## β-Si3N4(0001) covered with NH2 (6.0 nm⁻²) and NH (6.0 nm⁻²), band of the symmetric N-H stretch of NH2 bonded to Si (2 modes per cell) at the reacting site after the step N-H* + Hf(NMe2)4 → N-Hf(NMe2)3* + HNMe2, 1.5 nm² cell
r²SCAN+rVV10 results
remark: such values missed their lab check in r2SCAN+rVV10; the product may have lower forms
minimum harmonic wavenumber among the band's modes: 3482 1/cm
harmonic wave number of the uppermost mode in the band: 3503 1/cm

## amorphous Al2O3 with 7.2 OH per nm², band of the rock of CH3 bonded to Si (the higher in wavenumber of 2 such; 3 modes per cell) at the reacting site after the step O-H* + SiMe3(NMe2) → O-SiMe3* + HNMe2, 1.1 nm² cell
r²SCAN+rVV10 results
remark: such values missed their lab check in r2SCAN+rVV10; one small patch, and a learned potential made the glass; the product may have lower forms
minimum harmonic wavenumber among the band's modes: 848 1/cm
harmonic wave number of the uppermost mode in the band: 869 1/cm